## (100)-oriented ordered In<sub>0.5</sub>Ga<sub>0.5</sub>P surface (Pmn2<sub>1</sub>, #31), 6.1 Å thick layer
LDA results
remark: doubtful: it includes the strain energy of another functional's geometry
γ<sub>surf</sub>: 0.83 J/m²

## (010)-oriented pyrite palladium diselenide surface, 9.5 Å thick layer
r2SCAN results
γ<sub>surf</sub>: 0.26 J/m²

## cubic BAs (F-43m), (110) surface, 13.5 Å film
PBE+D3(BJ) results
remark: doubtful: it includes the strain energy of another functional's geometry
γ<sub>surf</sub>: 1.91 J/m²

## (11-20)-oriented In1 Pb1 surface (R-3m, #166), 10.5 Å thick layer
PET-MAD-S 1.6 (machine-learned potential) results
γ<sub>surf</sub>: 0.38 J/m²